Q: What does r2SCAN+U give for trigonal MnAmSbO6 (P-31c)?
A: The electron effective mass is 3.10 mₑ.

Q: What does r2SCAN meta-GGA give for orthorhombic FrCuZrS3 (Cmcm)?
A: The electron effective mass is 0.91 mₑ.

Task: estimate the r2SCAN+rVV10 result for Tl4ScPu3S8 (R-3m).
Answer: electron effective mass 9.60 mₑ

Task: estimate the r2SCAN meta-GGA result for trigonal TlInGeF6 (P3m1).
Answer: electron effective mass 0.56 mₑ